Computed values

isolated W adatom on Ru(0001) whose top layer contains Cu at a fraction of 1/4 by RPBE (remark: the same calculation in r2SCAN+rVV10 missed its lab check on metal adatoms; the added element's arrangement is assumed) → adsorption energy from the free atom (negative if bound) -6.484 eV
monoclinic ZrO$_2$ (#14), C interstitial, total spin moment of 1 μB in the +3 charge state and 0 μB in the +2 charge state, with a metastable structure in the +3 charge state by r²SCAN (remark: one charge is never the lowest (negative U); from an extrapolated curve; such barriers missed their lab check, and real ones can be far lower) → Marcus capture barrier (electron capture at charge +3) 1.35 eV